DFT results

We ran HSE06+D3(BJ)//r2SCAN+rVV10 on a single Cu adatom on a free monolayer of MoS2, with one top S in 16 missing (no chemical reaction with the support) (remark: the same calculation in r2SCAN+rVV10 missed its lab check) and found that its −E_ads, relative to the free atom (positive for stable adsorption) is 3.29 eV.
We ran r2SCAN on r2SCAN+rVV10 geometries on a C atom (in C9H24HfN3; bonded to 2 H, N and C; one of 3 alike) of the adsorbed product of the step O-H* + Hf(NEtMe)4 → O-Hf(NEtMe)3* + HNEtMe on OH-terminated β-Ga2O3(010) with 5.8 terminal and 5.8 bridging hydroxyls per nm² (coverage = 0.73/nm2) (remark: the product may have lower forms) and found that its atoms-in-molecules (AIM) charge on C in the ground state is 0.41 e, its Bader charge on C in the core-hole state, including the charge of the hole is -0.73 e, its Bader electrons gained by the adsorbate upon core-hole creation (overestimates the charge transfer) is 0.10 and its spread of the C 1s initial-state shifts across like atoms (highest minus lowest) is 0.37 eV.